Computed values

According to r2SCAN meta-GGA, Zr2CuGa3 (P63/mmc) has a reflectance at 450 nm of 48 %, a reflectance at 550 nm of 52 %, a reflectance at 633 nm of 52 % and a reflectance at 650 nm of 51 %.

At the r2SCAN meta-GGA level, Mo6SbS8 (R-3) shows a reflectance at 450 nm of 46 %, a reflectance at 550 nm of 44 %, a reflectance at 633 nm of 41 % and a reflectance at 650 nm of 40 %.

At the r2SCAN meta-GGA level, tetragonal Ta₅Mo₄Mn (P4/mmm, #123) shows a reflectance at 450 nm of 51 %, a reflectance at 550 nm of 51 %, a reflectance at 633 nm of 53 % and a reflectance at 650 nm of 54 %.

At the r2SCAN meta-GGA level, tetragonal MgNi₂Ga (P4/mmm, #123) shows a reflectance at 450 nm of 38 %, a reflectance at 550 nm of 45 %, a reflectance at 633 nm of 49 % and a reflectance at 650 nm of 51 %.

According to r2SCAN meta-GGA, orthorhombic HfIn₂ (Cmcm, #63) has a reflectance at 450 nm of 57 %, a reflectance at 550 nm of 55 %, a reflectance at 633 nm of 53 % and a reflectance at 650 nm of 53 %.

At the r2SCAN meta-GGA level, orthorhombic SrPtZn₂Ge (Imm2, #44) shows a reflectance at 450 nm of 48 %, a reflectance at 550 nm of 51 %, a reflectance at 633 nm of 58 % and a reflectance at 650 nm of 60 %.

At the r2SCAN meta-GGA level, tetragonal Y₂AuGa₇ (P4mm, #99) shows a reflectance at 450 nm of 60 %, a reflectance at 550 nm of 63 %, a reflectance at 633 nm of 66 % and a reflectance at 650 nm of 66 %.

According to r2SCAN meta-GGA, tetragonal Y₂RuZn (P4/mmm, #123) has a reflectance at 450 nm of 46 %, a reflectance at 550 nm of 48 %, a reflectance at 633 nm of 49 % and a reflectance at 650 nm of 50 %.

At the r2SCAN meta-GGA level, tetragonal CoNi₉Zn₂ (P4/mmm, #123) shows a reflectance at 450 nm of 63 %, a reflectance at 550 nm of 69 %, a reflectance at 633 nm of 69 % and a reflectance at 650 nm of 69 %.

At the r2SCAN meta-GGA level, tetragonal MgZr (P4/nmm, #129) shows a reflectance at 450 nm of 61 %, a reflectance at 550 nm of 64 %, a reflectance at 633 nm of 62 % and a reflectance at 650 nm of 62 %.

At the r2SCAN meta-GGA level, CePd2P2 (I4/mmm) shows a reflectance at 450 nm of 40 %, a reflectance at 550 nm of 50 %, a reflectance at 633 nm of 49 % and a reflectance at 650 nm of 50 %.

At the r2SCAN meta-GGA level, Ag5Se2S (Imm2) shows a reflectance at 450 nm of 25 %, a reflectance at 550 nm of 26 %, a reflectance at 633 nm of 23 % and a reflectance at 650 nm of 22 %.

At the r2SCAN meta-GGA level, orthorhombic SrIn₃ (Cmcm, #63) shows a reflectance at 450 nm of 69 %, a reflectance at 550 nm of 66 %, a reflectance at 633 nm of 65 % and a reflectance at 650 nm of 65 %.

At the r2SCAN meta-GGA level, cubic Zn₂Ga (Fd3̄m, #227) shows a reflectance at 450 nm of 89 %, a reflectance at 550 nm of 90 %, a reflectance at 633 nm of 90 % and a reflectance at 650 nm of 90 %.

At the r2SCAN meta-GGA level, cubic MgAuGa (F4̄3m, #216) shows a reflectance at 450 nm of 64 %, a reflectance at 550 nm of 84 %, a reflectance at 633 nm of 86 % and a reflectance at 650 nm of 87 %.

According to r2SCAN meta-GGA, Ca6Sb2ON (Fm-3m) has a reflectance at 450 nm of 28 %, a reflectance at 550 nm of 20 %, a reflectance at 633 nm of 14 % and a reflectance at 650 nm of 16 %.